Within harmonic transition-state theory on optB88-vdW//rev-vdW-DF2, the reaction Si3H8* → SiH3SiH2SiH2* + H* on Co/Si-terminated CoSi(100) precovered with 4.3 PF3 per nm² (1.17 nm² cell) (remark: the same calculation in rev-vdW-DF2 missed its lab check on clean surfaces' barriers; an adsorbed state may be short-lived) is found to have a log10 of the reverse rate constant in s⁻¹ at 300 °C, per site at unit coverages of 11.4. Within harmonic transition-state theory on r²SCAN+rVV10//rev-vdW-DF2, the surface reaction N2O_ads → N2_ads + O_ads on Ir(111) with 7.8 × 10¹⁴ cm⁻² of preadsorbed CO (surface cell area 1.03 nm²) (remark: the same calculation in rev-vdW-DF2 missed its lab check on clean surfaces' barriers) is found to have a log10 of the reverse rate constant in s⁻¹ at 300 °C, per site at unit coverages of -6.6 and a log10 of the reactive sticking coefficient at 300 °C, neglecting site blocking by the layer of -0.5. the reaction Al(N(CH3)2)2(EtCp)* → Al(N(CH3)2)2* + (EtCp)* on Al/Ru-terminated RuAl(110) was studied in harmonic transition-state theory on RPBE//rev-vdW-DF2, where its log10 of the reverse rate constant in s⁻¹ at 300 °C, per site at unit coverages equals 4.4 and its log10 of the reaction probability per incident gas molecule at 300 °C equals -5.3. the reaction MoCpN* → Mo(Cp)* + N* on Mo(110) was studied in harmonic transition-state theory on r²SCAN+rVV10//rev-vdW-DF2 (remark: the same calculation in rev-vdW-DF2 missed its lab check on barriers; an adsorbate's ring lies on the surface, and has nearly left its metal), where its log10 of the reverse rate constant in s⁻¹ at 300 °C, per site at unit coverages equals 7.2.